Simulation summary

- orthorhombic AgCuAs2S2 in Pmc2_1, no. 26, +1.6% uniaxial strain parallel to [100]: PBEsol lattice constant a 3.888 Å, lattice constant b 5.605 Å, lattice constant c 11.47 Å, density 5.122 g/cm³, mean distance to the nearest neighbour 2.302 Å, shortest distance from Cu to its first shell of neighbours 2.268 Å
- PbCaSn2O6 in P4/mmm, at 8 GPa: PBEsol calculated band gap 2.19 eV
- cotunnite (plumbous chloride) in Pnma, no. 62, +3.6% equibiaxial strain in (010): PBEsol lowest optical phonon at the zone centre (negative if imaginary) 15.20 cm⁻¹, mean electronic relative permittivity 4.964, long-wavelength refractive index (mean over directions) 2.228; vs experiment: unstrained PbCl2 (Pnma): electronic permittivity 4.5 (square of refractive index), refractive index 2.199 (298 K)
- hexagonal Ge3Si3N8 in P-6, no. 174, (11-20) biaxial strain, ε∥ = +2.4%, ε⊥ = 0: PBE mean distance to the nearest neighbour 1.806 Å, shortest distance from Ge to its first shell of neighbours 1.873 Å, longest distance from Ge to its first shell of neighbours 1.908 Å
- cubic Co3Au in Pm-3m, no. 221: vdW-DF-C09 magnetic moment 1.26 μB per atom
- cubic Ca2MgOsO6 in Fm-3m, no. 225: r2SCAN density of states within about 0.2 eV of the Fermi level 0.263 states/eV per atom, spin polarisation near the Fermi level 99.87 %, largest spin moment on one atom 1.426 μB
- MgFeClBr3, free-standing 2D crystal: WC work function 5.09 eV
- NbTi3O8 in P63mc: r2SCAN density 4.289 g/cm³, mean distance to the nearest neighbour 1.956 Å, lattice constant a 5.934 Å, lattice constant c 9.257 Å, shortest distance from Nb to another atom 1.956 Å
- cubic Mg3ZnO4 in Pm-3m, no. 221: PBE (remark: doubtful) hole mass (harmonic mean over directions) 0.972 m_e
- La3Ti2N3O4 in I-4m2, at 4 GPa: LDA volume 12.6 Å³ per atom
- ZrWGe in P3m1: PBE elastic Debye temperature 232.1 K
- tetragonal MnCuAlSn in P4mm, no. 99, +2.4% equibiaxial strain in (001): PBEsol lattice constant a 3.169 Å, lattice constant c 5.996 Å, density 7.287 g/cm³, mean distance to the nearest neighbour 2.638 Å, shortest distance from Al to its first shell of neighbours 2.588 Å, longest distance from Al to its first shell of neighbours 2.612 Å
- CrN in I4/mmm: LAK magnetic moment 0.00 μB per atom
- trigonal SnSi3 in P3m1, no. 156: LDA (remark: without LO-TO splitting) highest zone-center phonon 462 cm⁻¹
- Sb2FeGaO6 in R3: revPBE (remark: doubtful: it includes the strain energy of another functional's geometry) formation energy -1.15 eV per atom
- rhombohedral Zn2STe in R3m, no. 160: Stillinger-Weber (force field) bulk modulus 95 GPa